[r2SCAN+rVV10] K3Os(SO2)(CN)4·H2O(100) slab [P-1], top layer half a plane of K, then H: outer atoms move out from slab middle (K) = -0.12 Å
[r2SCAN] full-Heusler SnZrNi2(110) slab, top layer SnZrNi2, then SnZrNi2: outer atoms move out from slab middle (Ni) = -0.19 Å, outer atoms move out from slab middle (Zr) = 0.06 Å, outer atoms move out from slab middle (Sn) = 0.11 Å
[r2SCAN] Ga8YCa2(114) slab [Immm], top layer Ga, then Ga, Ga and Ca: outer atoms move out from slab middle (Ga) = -0.26 Å
[r2SCAN] Re4PrSi2(110) slab [Cmmm], top layer Si, then Re: outer atoms move out from slab middle (Si) = 0.06 Å
[r2SCAN] V5B6(131) slab [Cmmm], top layer B, then V2B2: outer atoms move out from slab middle (B) = -0.04 Å
[r2SCAN+rVV10] tetragonal Pb2CsCl5(101) slab [I4/mcm], top layer half a plane of Cl, then Cl and Pb: outer atoms move out from slab middle (Cl) = -0.01 Å
[r2SCAN] Mo6W3NbTa2(001) slab [Immm], top layer TaWMo2, then NbWMo2: outer atoms move out from slab middle (Ta) = -0.04 Å, outer atoms move out from slab middle (Mo) = -0.05 Å, outer atoms move out from slab middle (W) = -0.16 Å
[r2SCAN] MgNa2Cl4(100) slab [Pbam], top layer Cl, then Cl and Na: outer atoms move out from slab middle (Cl) = -0.11 Å